DFT results

compound; space group; case; method; result
Zr5Ni3; P4/mmm; -; DFT (PBEsol); "electronic DOS in a window of about ±0.2 eV centered on the Fermi energy 1.061 states/eV per atom; isotropic shear modulus μ (Hill approximation) 40.44 GPa; E_Hill 109.9 GPa; elastic stiffness c11 195.3 GPa; elastic stiffness c12 84.64 GPa; elastic stiffness c13 109.5 GPa"
LaScNi2Sn2; P-3m1; +2.25% shear strain between [11-20] and [0001]; HSE06 hybrid DFT; lowest optical phonon frequency at Γ (imaginary shown as negative) 87.57 cm⁻¹
monoclinic arsenic (As); C2/m; -; DFT-LDA; "electronic DOS in a window of about ±0.4 eV centered on the Fermi energy 0.117 states/eV per atom; largest normal-mode wavenumber at the simulation cell's Brillouin-zone center 234.9 cm⁻¹"
tetragonal NaCdPS4; I-4; -; MACE-MPA-0 (machine-learned potential); formation energy from the elements -0.59 eV per atom
orthorhombic BeHg3S2Se2; Fmm2; +1% (001) biaxial strain; r2SCAN meta-GGA; "strain energy per atom 0.870 meV/atom; mean in-plane stress σ∥ (positive = tensile) 0.575 GPa"
TeO3; R-3c; -3% biaxial strain in the (11-20) plane; HSE06 hybrid DFT; calculated direct band gap 3.383 eV
monoclinic HfMnFe6Al4; C2/m; -; DFT (PBEsol); "mass density 7.856 g/cc; ⟨dNN⟩ 2.462 Å; a 8.157 Å; b 5.762 Å; lattice constant c 6.414 Å; interaxial angle β in the conventional cell 108.5 °"
cubic Au3VTe4; P-43m; -; DFT-LDA; formation energy from the elements -0.10 eV per atom
orthorhombic In2Al2N3As; Cmm2; -; DFT (PBEsol); V/N 15.3 Å³/atom
rhombohedral B2PSb; R3m; +4.5% (0001) biaxial strain; DFT (PBEsol); "lowest optical phonon frequency at Γ (imaginary shown as negative) 145.1 cm⁻¹; mean phonon thermal conductivity κph at a temperature of 300 K 74.35 W/(m K); κL,c(300 K) 77.47 W/(m K); average κL at room temperature (isotopically pure) 79.94 W/(m K)"
Pt3Te2Se4; Cm; -; r2SCAN+D3(BJ); "electronic DOS in a window of about ±0.4 eV centered on the Fermi energy 0.291 states/eV per atom; largest normal-mode wavenumber at the simulation cell's Brillouin-zone center 212.1 cm⁻¹"
tetragonal W2RuNi; P4/mmm; -; PBEsol+DMFT; "max. long-lived d moment (PM state) 0.067 μB; max. instantaneous d moment 1.511 μB; quasiparticle mass enhancement 1.106"